Q: What does DFT-PBEsol give for the neutral point defect V_Ta (site 3 of 4) in hexagonal Ta5NbN6 (space group P-6, hexagonal) (36-atom cell, from the pure elements)?
A: The E_f is 4.2 eV.

Task: estimate the optB86b-vdW result for the (010) surface of InSb (space group Pmmn) (15.2 Å film).
Answer: average DOS within approximately ±0.2 eV of the Fermi level 0.551 states/eV per atom

Q: What does DFT-PBEsol give for rhombohedral Ge5SSe2Te2 (space group R3m, rhombohedral)?
A: The unit-cell edge length a is 3.991 Å, the c lattice constant is 50.04 Å, the ρ is 5.835 g/cm³, the mean NN distance is 2.709 Å and the smallest interatomic separation is 2.591 Å.

Task: estimate the DFT (LDA) result for a (11-20) film of NbN (about 9 Å thick, with Ta for the outermost Nb).
Answer: work function Φ 4.7 eV

Task: estimate the DFT-PBEsol result for Al2B2P3N (space group Pm).
Answer: E_f -0.4 eV per atom

Task: estimate the DFT-PBEsol result for the point defect Zr_Ti (site 1 of 2) in rhombohedral ordered Hf0.4Ti0.6N (space group R-3m, rhombohedral) (11.1% Zr).
Answer: unit-cell edge length a 3.089 Å, c lattice constant 37.53 Å, average of the 6 shortest interatomic distances from the doping site 2.225 Å and ΔV/V (per-atom volumes) 1.749 %

Task: estimate the PBE+D4 result for the point defect C_P (next to 3 Al and 1 In) in rhombohedral In4AlP3As2 (space group R3m, rhombohedral) (16.7% C).
Answer: calculated E_gap (HOMO-LUMO) 0.000 eV

Task: estimate the DFT-PBEsol result for the (001) face of monoclinic CoPt (space group P2/m, monoclinic) (12.9 Å film).
Answer: magnetic moment 1.1 μB per atom

Task: estimate the DFT-PBE result for the (110) face of tetragonal ordered KBr0.5I0.5 (space group P4/mmm, tetragonal) (11.9 Å film).
Answer: ionization potential 5.2 eV

Task: estimate the SCAN result for the neutral point defect V_Ga (site 2 of 3) in rhombohedral InGa5N6 (space group R3, rhombohedral) (24-atom cell).
Answer: calculated largest eigenvalue gap in the neighborhood of the Fermi level 0.453 eV and calculated E_gap (HOMO-LUMO) 0.353 eV

Q: What does DFT-PBEsol give for orthorhombic InGaAl4As6 (space group C222, orthorhombic) (remark: doubtful)?
A: The static dielectric constant κ is 13.

Task: estimate the RPBE result for the (110) face of B1 CsF (12.6 Å film).
Answer: γ_surf 0.3 J/m²

Task: estimate the DFT-PBEsol result for monoclinic Li8H6O6BrCl (space group Pm, monoclinic) (remark: doubtful).
Answer: hole effective mass (harmonic mean over directions) 3.485 m_0

Task: estimate the DFT-HSE06 result for a two-dimensional (2D) nanosheet of orthorhombic Zr2TiSnN4Cl4 (space group Fmm2, orthorhombic) (3 layers) (remark: doubtful).
Answer: ionization potential 7.3 eV

Task: estimate the PBE+D3(BJ) result for Cs3La2LuS6 (space group C2/m) (remark: doubtful: it includes the strain energy of another functional's geometry).
Answer: E_f -2.0 eV per atom

Q: What does PBE+D3(BJ) give for a substitutional vanadium impurity at the Mo site (site 2 of 2) in monoclinic W2Mo2SSe7 (space group Cm, monoclinic) (12.5% V)?
A: The unit-cell edge length a is 25.76 Å, the b is 3.269 Å, the c lattice constant is 5.655 Å, the average of the 6 shortest interatomic distances from the doping site is 2.470 Å and the ΔV/V (per-atom volumes) is -0.679 %.

Q: What does DFT-PBE give for monoclinic Al3GaB2P6 (space group Pm, monoclinic)?
A: The hole effective mass (harmonic mean over directions) is 0.307 m_0 and the mixing energy relative to Ga2BP3 and Al2BP3 in the Pm structure is 3.967 meV per atom.

Q: What does DFT-PBE give for orthorhombic ordered Mg0.2Zn0.8O (space group Imm2, orthorhombic) (remark: doubtful: it includes the strain energy of another functional's geometry)?
A: The E_f is -1.6 eV per atom.

Q: What does DFT-PBE give for a neutral Al-on-Si antisite in SrAlSi (space group P-6m2) (24-atom cell)?
A: The average DOS within approximately ±0.4 eV of the Fermi level is 0.378 states/eV per atom.

Task: estimate the PET-OMAD-S (machine-learned potential) result for tetragonal HfZrTi2O8 (space group I-4, tetragonal) (remark: doubtful: the cell and its end members may not have kept one structure).
Answer: mixing energy relative to HfZr3O8 and HfTi3O8 in the I-42m structure -49.48 meV per atom

Task: estimate the DFT-PBE result for the (110) face of tetragonal Fe2Ni (space group I4/mmm, tetragonal) (5.3 Å film).
Answer: γ_surf 2.3 J/m²

Task: estimate the DFT-r2SCAN result for monoclinic Si2GeO6 (space group C2, monoclinic).
Answer: calculated band gap Eg 5.5 eV

Q: What does DFT-PBEsol give for the neutral point defect V_Ti (site 1 of 2) in rhombohedral BaSrTi2O6 (space group R3m, rhombohedral) (40-atom cell) (remark: doubtful: the moment doesn't fit the electron count, so bands are partly filled on this k-mesh)?
A: The M_tot per cell is 3.333 μB and the largest single-site spin moment (m_max) is 0.348 μB.

Q: What does PBE0@PBE give for the (10-10) face of trigonal Al2GaB3N3P3 (space group P31m, trigonal) (14.3 Å film)?
A: The calculated band gap Eg is 2.8 eV.